1. MgCd4O5(001) surface in #139, 11.5-Å-thick slab: r2SCAN computed smallest direct gap 1.499 eV
2. PbZrO3(100) surface in #14, 13.9-Å-thick slab: HSE06 computed smallest direct gap 3.972 eV
3. K2SrCd2O4(010) surface in #12, 3.7-Å-thick slab: r2SCAN+D3(BJ)-ATM computed smallest direct gap 1.937 eV
4. PdSeI2(010) surface in #2, 12.8-Å-thick slab: HSE06 computed smallest direct gap 0.867 eV